* Pr2SiO4(CN2) (P-1): r²SCAN+rVV10 calculated density 5.12 g/cm^3, energy relative to the most stable decomposition products -31 meV per atom
* TbNiIn2 (Cmcm): r²SCAN+rVV10 (remark: 4f moments left out) total magnetic moment per atom 0.00 μB per atom
* SmNi2As2 (P4/nmm): isotropic Eliashberg theory in r²SCAN r2SCAN superconducting transition temperature from isotropic Eliashberg theory including any spin-orbit correction 0.6 K
* ZrSnS3 (Pnma), (001) surface: r²SCAN+rVV10 VBM depth below vacuum 5.74 eV
* indium sulfoiodide (P21/c): HSE06 total (electronic + ionic) dielectric constant 9.8
* MgHg4Te5 (I-4): r²SCAN+rVV10 volume per atom 34.4 A^3/atom
* ilmenite-type manganese metagermanate: HSE06 calculated band gap 3.50 eV
* SnAs4S7 (P-3m1): HSE06+D3 calculated band gap 0.72 eV
* Ca4ZnO5 (I4): PBEsol, with HSE06's band energies n-type weighted mobility μn(md*/m0)^(3/2) 19 cm²/(V s), c-axis electron mobility (tetragonal, trigonal or hexagonal) 76 cm²/(V s)
* DyMn2Si2 (I4/mmm): r²SCAN, from the optical spectrum free-carrier plasma frequency ωp 3.33 eV
* SrY2O4 (Pnma): r2SCAN negative of the reaction energy with ice 0.71 eV per molecule, mass of H₂O taken up from ice in the first step relative to the material's initial mass 5.5 %
* Ca3Ti5O12 (R-3c): r²SCAN+U volume per atom 12.5 A^3/atom